TaNb15 (Cmmm), neutral Nb vacancy (site 4 of 7), 32-atom cell, Nb-rich
functional: vdW-DF3-opt2
remark: doubtful: it includes the strain energy of another functional's geometry
formation energy: 3.08 eV